{"formula": "IrAl₂", "sg": "P31m, No. 157", "xc": "HSE06", "density of states within about 0.4 eV of the Fermi energy [states/eV per atom]": 0.194}
{"formula": "Sr₂IrPt₃Al₄", "sg": "C222, No. 21", "case": "Ag incorporated on the Pt sublattice (Ag_Pt) (4-fold site), on 1 of 9 sublattice sites", "xc": "BEEF-vdW", "density of states within about 0.4 eV of the Fermi energy [states/eV per atom]": 0.505}